{"compound": "B4N3P", "space_group": "P-6m2", "method": "PET-OMat-S+D3(BJ) (machine-learned potential)", "remark": "without LO-TO splitting", "maximum zone-center phonon frequency (no LO-TO splitting) [cm^-1]": 1633}
{"compound": "HfSiO", "space_group": "P4/nmm", "method": "PET-MAD-S 1.6 (machine-learned potential)", "remark": "without LO-TO splitting", "maximum zone-center phonon frequency (no LO-TO splitting) [cm^-1]": 542}
{"compound": "Li2ClBr", "space_group": "P3m1", "method": "revPBE+D3(BJ)", "remark": "without LO-TO splitting", "maximum zone-center phonon frequency (no LO-TO splitting) [cm^-1]": 395}
{"compound": "CuAl", "space_group": "Pm-3m", "method": "DFT-PBE", "remark": "without LO-TO splitting", "maximum zone-center phonon frequency (no LO-TO splitting) [cm^-1]": 239}
{"compound": "rosiaite-type PbSb2O6", "system": "at 1.5 GPa", "method": "DFT-PBE", "remark": "without LO-TO splitting", "maximum zone-center phonon frequency (no LO-TO splitting) [cm^-1]": 628}
{"compound": "LiCd2", "space_group": "P6/mmm", "system": "on the lattice of LiAg2", "method": "PBE+D3(BJ)", "remark": "without LO-TO splitting", "maximum zone-center phonon frequency (no LO-TO splitting) [cm^-1]": 285}
{"compound": "SrCoCO2", "space_group": "P4/mmm", "method": "CHGNet 0.3.0 (machine-learned potential)", "remark": "without LO-TO splitting", "maximum zone-center phonon frequency (no LO-TO splitting) [cm^-1]": 226}
{"compound": "WMo3N4", "space_group": "P-3m1", "method": "PET-MAD-S 1.6 (machine-learned potential)", "remark": "without LO-TO splitting", "maximum zone-center phonon frequency (no LO-TO splitting) [cm^-1]": 582}